Calculated properties

| formula | symmetry | functional | density of states N(E) averaged over approximately EF ± 0.2 eV [states/eV per atom] |
|---|---|---|---|
| ScTa2Ga4 | I4/mmm, tetragonal | HSE06 hybrid DFT | 0.286 |